HSE06 on r2SCAN geometries run on amorphous InGaZnO₄ (a-InGaZnO₄), In atom (neighbours O at 2.08, 2.08, 2.09, 2.12 and 2.28 Å; nearest metal Ga at 3.00 Å; 2.53 Å from the defect) at an O vacancy holding two H (charge +1; as two H on metals; the missing O was bonded to 3 In and 1 Zn; nearest metals Zn at 1.7 Å, In at 2.3 Å, In at 2.3 Å, In at 2.5 Å and Zn at 3.0 Å) (remark: a learned potential made the glass; the structure isn't a minimum in HSE06; this method's Ga and In couplings were 30 to 70% too small in two measured radicals; the isotropic part lacks core polarization; this form is never the stable one in HSE06) finished: A_iso(¹¹⁵In) = -25.8 MHz, ¹¹⁵In hyperfine interaction along the principal axis of weakest coupling = -22.0 MHz, intermediate-magnitude principal value of the ¹¹⁵In hyperfine tensor = -27.3 MHz, ¹¹⁵In A-tensor principal value (largest by absolute value) = -28.0 MHz